Computed values

optPBE-vdW predicts that HfTaS2Se2 (Cm) has an electronic density of states near the Fermi level (within about 0.4 eV) of 0.343 states/eV per atom.
rVV10 gives phosphorus on the selenium site (site 5 of 5) in Hf2TiSSe5 (Cm) (1 out of 15) an electronic density of states near the Fermi level (within about 0.4 eV) of 0.205 states/eV per atom.
optB88-vdW gives tantalum on the niobium site in NbWMoS6 (P3m1) (1 out of 4) (remark: doubtful: it includes the strain energy of another functional's geometry) a ΔE_sub of -0.19 eV.
r²SCAN+D4 predicts that a neutral interstitial hydrogen atom in Ga6Al2Se5S3 (P3m1) (48-atom cell, μi = μi(pure element)) (remark: doubtful: it includes the strain energy of another functional's geometry) has a defect formation enthalpy ΔHf of 1.59 eV.
r2SCAN predicts that TaW (P4/nmm) has an electronic density of states near the Fermi level (within about 0.4 eV) of 0.706 states/eV per atom.
LDA gives indium on the gallium site in V4GaC2 (Cmcm) (1 out of 6) (remark: doubtful: it includes the strain energy of another functional's geometry) a ΔE_sub of 1.60 eV.
r²SCAN+rVV10 predicts that indium on the gallium site in Ga2Te5 (digallium pentatelluride) (I4/m) (1 out of 8) (remark: doubtful: it includes the strain energy of another functional's geometry) has a ΔE_sub of 0.00 eV.
BLYP gives a Ba2SrAg(010) slab (Pnma) (11.1 Å thin film) an electronic density of states near the Fermi level (within about 0.2 eV) of 0.957 states/eV per atom.